Simulation summary

crystal	symmetry	system	method	remark	result
4H-SiC	-	Mg_Si–Mg_Si, hk configuration on the Si sublattice, M = 5 μB (q = +1) and 4 μB (q = 0), metastable geometry in the 0 charge state	HISS	the spin is unsure	mass-weighted structural difference ΔQ = (Σ mi ΔR_i²)^½ between charge states +1 and 0 0.81 amu^½ Å; maximum atomic displacement between charge states +1 and 0 0.07 Å
HfZrO4	Pc, No. 7	Ga_Hf–Vac_O, O site, 2 Hf + 1 Zr neighbours at a mean 2.11 Å, net moment 0 μB at charge -1 and 1 μB at charge -2	HISS	-	mass-weighted structural difference ΔQ = (Σ mi ΔR_i²)^½ between charge states -1 and -2 5.09 amu^½ Å; maximum atomic displacement between charge states -1 and -2 0.52 Å
sinoite (Si2N2O)	-	O_N center, spin-polarized, total moment 0 μB at charge state +1 and 1 μB at charge state 0	r²SCAN	one charge is never the lowest (negative U)	mass-weighted structural difference ΔQ = (Σ mi ΔR_i²)^½ between charge states +1 and 0 5.32 amu^½ Å; maximum atomic displacement between charge states +1 and 0 0.91 Å
InP	-	Ta_In center, spin-polarized, total moment 0 μB at charge state +2 and 1 μB at charge state +1	HSE	-	mass-weighted structural difference ΔQ = (Σ mi ΔR_i²)^½ between charge states +2 and +1 1.51 amu^½ Å; maximum atomic displacement between charge states +2 and +1 0.04 Å
GaP	-	Ga_i center, spin-polarized, total moment 0 μB at charge state +1 and 1 μB at charge state 0	HSE	one charge is never the lowest (negative U)	mass-weighted structural difference ΔQ = (Σ mi ΔR_i²)^½ between charge states +1 and 0 11.78 amu^½ Å; maximum atomic displacement between charge states +1 and 0 1.18 Å
O interstitial near the m-HfO2(001)/a-SiO2 interface	-	depth of 5.4 Å in amorphous SiO2 from interface 2, 2 Si neighbor(s) in charge state 0, 2 Si neighbor(s) in charge state -2	HSE	one site in one model; the defect moves or rebonds away from this site; not converged with the cell's size; this method missed its lab check; includes rebonding	mass-weighted atomic displacement on charge capture or emission, ΔQ (0/-2) 22.4 amu^½ Å
an O vacancy near the interface of amorphous HfO2 on amorphous In2O3	-	3.7 Å into the amorphous In2O3 from interface 1, at a site bonded to 3 In	HSE	one site in one model; one charge is only metastable; the glass itself may hold the carrier; a lower structure may be missing; this method missed its lab check; includes rebonding	mass-weighted atomic displacement on charge capture or emission, ΔQ (+2/0) 20.4 amu^½ Å
Si	-	Au_Si–Ga_Si, spin-polarized, total moment 1 μB at charge state -1 and 0 μB at charge state -2	r²SCAN	one charge would lose its carrier to a band	mass-weighted structural difference ΔQ = (Σ mi ΔR_i²)^½ between charge states -1 and -2 2.10 amu^½ Å; maximum atomic displacement between charge states -1 and -2 0.10 Å
O_i near the a-HfO2/a-Al2O3 interface	-	host: amorphous Al2O3, depth from interface 1: 1.9 Å, coordination at charge +2: 1 Al + 2 Hf, at charge -2: 2 Al + 1 Hf	HSE	one site in one model; a metastable level; the defect moves or rebonds away from this site; its depth differs with its charge; this method missed its lab check; includes rebonding	mass-weighted atomic displacement on charge capture or emission, ΔQ (0/-1) 15.8 amu^½ Å
interstitial hydrogen near the HfO2/Ge(001) heterointerface	-	3.9 Å from interface 1 into the Ge, upper Ge(001)–HfO2 interface, q = +1: bonded to 1 Ge, q = -1: bonded to 1 Ge	HSE	one site in one model; one charge is only metastable; includes a wider rearrangement of the stack; not converged with the cell's size; its depth differs with its charge; this method missed its lab check; includes rebonding	mass-weighted atomic displacement on charge capture or emission, ΔQ (+1/-1) 34.0 amu^½ Å
S vacancy near the interface of amorphous SiO2 on monolayer MoS2	-	in monolayer MoS2, 1.5 Å from interface 2, coordinated by 3 Mo	HSE06+D3(BJ)	one site in one model; a nearby site is lower; the defect moves or rebonds away from this site; includes a wider rearrangement of the stack; not converged with the cell's size; a broken-symmetry spin state; this method missed its lab check	mass-weighted atomic displacement on charge capture or emission, ΔQ (0/-1) 3.6 amu^½ Å
interstitially incorporated H close to where the SiO2 film meets the 4H-SiC(1-100) substrate	-	depth of 1.7 Å in amorphous SiO2 from interface 1, 1 O neighbor(s) in charge state +1, 1 O neighbor(s) in charge state -1	HSE	one site in one model; its rebonding leaves an atom further out short of a bond; involves a charge that breaks a bond of the interface's own; the H stays a proton, with its electrons on the stack's own atoms; this method missed its lab check; includes rebonding	mass-weighted atomic displacement on charge capture or emission, ΔQ (+1/0) 8.1 amu^½ Å
ZnO	-	Ga_Zn–Vac_O, net spin moment: 0 μB for charge +3, 1 μB for charge +2, metastable defect configuration for charge +3	HSE	one charge is never the lowest (negative U); the pair isn't bound at some charges	mass-weighted structural difference ΔQ = (Σ mi ΔR_i²)^½ between charge states +3 and +2 5.89 amu^½ Å; maximum atomic displacement between charge states +3 and +2 0.54 Å
monoclinic HfO2	P21/c	Sn on Hf's site next to interstitial H, net spin 0 μB at charge -1 and 1 μB at charge -2, in a metastable form at charge -2	HISS	one charge is never the lowest (negative U); the pair isn't bound at some charges	mass-weighted structural difference ΔQ = (Σ mi ΔR_i²)^½ between charge states -1 and -2 2.35 amu^½ Å; maximum atomic displacement between charge states -1 and -2 0.26 Å
alpha-quartz SiO2	-	C_Si–Vac_O, net spin moment: 1 μB for charge +1, 0 μB for charge 0, metastable defect configuration for charge 0	DD-r²SCAN	one charge is never the lowest (negative U)	mass-weighted structural difference ΔQ = (Σ mi ΔR_i²)^½ between charge states +1 and 0 11.25 amu^½ Å; maximum atomic displacement between charge states +1 and 0 1.15 Å
zinc-blende SiGe	F-43m	vacancy of Ge next to a vacancy of Ge, an ordered alloy, net spin 0 μB at charge 0 and 1 μB at charge -1	HSE	the same atoms are lower as another defect; the spin is unsure; may be a broken-symmetry spin state	mass-weighted structural difference ΔQ = (Σ mi ΔR_i²)^½ between charge states 0 and -1 2.36 amu^½ Å; maximum atomic displacement between charge states 0 and -1 0.29 Å